Calculated properties

C14H18O2 in No. 2 by r²SCAN+rVV10 → nearest-neighbour C–H distance 1.08 Å, nearest-neighbour C–O distance 1.22 Å, C–C nearest-neighbor distance 1.33 Å
Sc2Pt3Cu4 in No. 12 by DFT (r2SCAN) → Cu–Cu nearest-neighbor distance 2.66 Å, nearest-neighbour Pt–Cu distance 2.68 Å, nearest-neighbour Sc–Pt distance 2.68 Å
CaCuAlSi2 in No. 119 by DFT (r2SCAN) → Si–Si nearest-neighbor distance 2.36 Å, nearest-neighbour Al–Si distance 2.47 Å, nearest-neighbour Cu–Si distance 2.47 Å, nearest-neighbour Ca–Si distance 3.14 Å
BaCu2 in No. 141 by DFT (r2SCAN) → Cu–Cu nearest-neighbor distance 2.49 Å, nearest-neighbour Ba–Cu distance 3.33 Å
Sc2Fe3Cu in No. 194 by DFT (r2SCAN) → Fe–Fe nearest-neighbor distance 2.43 Å, nearest-neighbour Fe–Cu distance 2.54 Å, nearest-neighbour Sc–Cu distance 2.91 Å
Ca6Pd5In in No. 71 by DFT (r2SCAN) → nearest-neighbour Ca–Pd distance 3.01 Å, nearest-neighbour Ca–In distance 3.17 Å
RbBaCu2F8 in No. 82 by DFT (r2SCAN) → nearest-neighbour Cu–F distance 1.78 Å, nearest-neighbour Ba–F distance 2.61 Å, nearest-neighbour Rb–F distance 2.85 Å
Mg3Ag12Al in No. 123 by DFT (r2SCAN) → Ag–Ag nearest-neighbor distance 2.85 Å, nearest-neighbour Ag–Al distance 2.85 Å, nearest-neighbour Mg–Ag distance 2.91 Å
K3Ag3MgBr8 in No. 166 by r²SCAN+rVV10 → nearest-neighbour Mg–Br distance 2.72 Å, nearest-neighbour Ag–Br distance 2.87 Å, nearest-neighbour K–Br distance 3.20 Å
HgC12N6H8Br2 in No. 2 by r²SCAN+rVV10 → nearest-neighbour C–H distance 1.08 Å, N–N nearest-neighbor distance 1.30 Å, nearest-neighbour C–N distance 1.33 Å, nearest-neighbour Hg–Br distance 2.53 Å
Sr3Mg2Cu4 in No. 12 by DFT (r2SCAN) → Cu–Cu nearest-neighbor distance 2.55 Å, nearest-neighbour Mg–Cu distance 2.61 Å, nearest-neighbour Sr–Cu distance 3.11 Å
Hf2TiNi2Pt2As4 in Pm by DFT (r2SCAN) → nearest-neighbour Ni–As distance 2.35 Å, nearest-neighbour Pt–As distance 2.47 Å, nearest-neighbour Ti–As distance 2.52 Å, nearest-neighbour Hf–As distance 2.72 Å, nearest-neighbour Hf–Ni distance 2.72 Å
K4NaZn3F12 in Im-3m by DFT (r2SCAN) → nearest-neighbour Zn–F distance 1.89 Å, nearest-neighbour Na–F distance 2.19 Å, nearest-neighbour K–F distance 2.89 Å
Cs2NaMg2H7 in I4/mmm by r²SCAN+rVV10 → nearest-neighbour Mg–H distance 1.85 Å, nearest-neighbour Na–H distance 2.75 Å, nearest-neighbour Cs–H distance 2.90 Å
NaGaTeS in I212121 by r²SCAN+rVV10 → nearest-neighbour Ga–S distance 2.29 Å, nearest-neighbour Ga–Te distance 2.60 Å, nearest-neighbour Na–S distance 2.79 Å
Hf6VAs2 in No. 189 by DFT (r2SCAN) → nearest-neighbour Hf–V distance 2.60 Å, nearest-neighbour Hf–As distance 2.81 Å